Computed values

[r²SCAN] Mg2SiO4 [P-3m1], Be substituting for Si, 1 in 6: lattice constant a = 5.911 Å, lattice constant c = 4.788 Å, mean distance from the doped site to its 4 nearest neighbours = 1.646 Å, change in volume per atom = -0.701 %
[r²SCAN] Bi₂RuO₆ [C2/m], Sn-on-Bi substitution (8-fold site), 1 out of 8: lattice constant a = 15.73 Å, lattice constant b = 3.728 Å, lattice constant c = 7.991 Å, mean distance from the doped site to its 8 nearest neighbours = 2.278 Å, change in volume per atom = -2.676 %